Computed values

DFT (PBEsol) predicts that K2TlBi3S6 in C2/m (remark: doubtful: it relaxed to a cell whose proportions differ from the given one's by over 8%) has a formation energy of -0.7 eV/atom.

RPBE predicts that SnSiGe4N8 in Pm (remark: doubtful: it includes the strain energy of another functional's geometry) has a formation energy of 0.1 eV/atom.

DFT (PBEsol) predicts that Lu2Pd2Pb in P4/mbm has a formation energy of -0.8 eV/atom.

DFT (PBE) predicts that YLaGe2O7 in C2 (remark: doubtful: it includes the strain energy of another functional's geometry) has a formation energy of -2.6 eV/atom.

PET-OMat-S (machine-learned potential) predicts that ScGe2SbSe5 in P3m1 (remark: doubtful: it includes the strain energy of another functional's geometry) has a formation energy of -0.6 eV/atom.

DFT (PBE) gives HgMgSeTe in R3m a formation energy of -0.6 eV/atom.

SevenNet-0 (machine-learned potential) gives a nanosheet of ZrTiSe4 a formation energy of -1.2 eV/atom.

DFT (PBE) gives hexagonal Na3Bi in P63/mmc (remark: doubtful: it includes the strain energy of another functional's geometry) a formation energy of -0.4 eV/atom. As measured, Na3Bi (P63/mmc) has a formation enthalpy of -190.5 kJ/mol.

DFT (PBE) predicts that NbWSi4 in C2/m has a formation energy of -0.4 eV/atom.

DFT (PBE) gives Ca2TiNbO6 in P4/mmm a formation energy of -3.0 eV/atom.

DFT (PBEsol) predicts that cristobalite-type BPO4 in I-4 has a formation energy of -2.4 eV/atom.

PET-OMat-S (machine-learned potential) gives InAlPSb in P3m1 a formation energy of -0.2 eV/atom.

DFT (PBEsol) gives Ba2Sc4HfZrO12 in Pm a formation energy of -3.4 eV/atom.

AM05 predicts that KSrVO4 in Pnma (remark: doubtful: it includes the strain energy of another functional's geometry) has a formation energy of -2.7 eV/atom.

PET-MAD-S 1.6+D3(BJ) (machine-learned potential) gives chalcopyrite AgAlTe2 a formation energy of -0.4 eV/atom.

r2SCAN meta-GGA gives Ca4HfZr3S12 in Pm (remark: doubtful: it includes the strain energy of another functional's geometry) a formation energy of -2.0 eV/atom.

DFT (PBE) gives LaIr2As2 in P4/nmm a formation energy of -0.8 eV/atom.

DFT (PBE) predicts that SnSiC2 in P63mc has a formation energy of 0.4 eV/atom.

PET-OMAD-S (machine-learned potential) predicts that BaSrCa8 in P4/m has a formation energy of 0.0 eV/atom.

PET-OMat-S (machine-learned potential) predicts that Sr3P4 in Fdd2 has a formation energy of -1.0 eV/atom.

r²SCAN+rVV10 gives a nanosheet of Sb4SeSTe4 in Pm (1-layer) a formation energy of -0.1 eV/atom.

DFT-LDA gives Li3PSe4 in I-42m a formation energy of -0.8 eV/atom.

r2SCAN meta-GGA predicts that Au2AgSn in Cmcm (remark: doubtful: it includes the strain energy of another functional's geometry) has a formation energy of 0.0 eV/atom.

PBE+D3(BJ) gives CuInP2Se6 in P-31c a formation energy of -0.2 eV/atom.

PBE+D3 gives AlIn5P6 in P31m (remark: doubtful: it includes the strain energy of another functional's geometry) a formation energy of -0.3 eV/atom.

PET-MAD-S 1.6 (machine-learned potential) predicts that Ga3Al3As2Sb4 in Cm has a formation energy of -0.3 eV/atom.

PBE+D3(BJ) gives GeSiO4 in Cmmm (remark: doubtful: it includes the strain energy of another functional's geometry) a formation energy of -2.2 eV/atom.

DFT (PBEsol) predicts that Cs3RbCl4 in Im-3m has a formation energy of -2.0 eV/atom.

SevenNet-l3i5 (machine-learned potential) predicts that ScGaP2O8 in P-4 has a formation energy of -2.5 eV/atom.

DFT (PBE) gives BiSbSe3 in Pnma a formation energy of -0.3 eV/atom.

DFT (PBE) gives Pt6Si2Ge in P-6 a formation energy of -0.5 eV/atom.

DFT-LDA gives orthorhombic WTe2 (remark: doubtful: it includes the strain energy of another functional's geometry) a formation energy of -0.1 eV/atom. Measurements on WTe2 (Pmn21) find a formation enthalpy of -38 kJ/mol (single crystal, 298.15 K, fluorine combustion calorimetry).